- gaseous Cr(PF3)⁻, sextet, anion of: (trifluorophosphine)chromium: B2GP-PLYP-D3(BJ)//ωB97X-D3(BJ) (remark: the quartet is spin-contaminated, so the true gap may differ much) ΔE_elec (quartet − sextet) 0.46 eV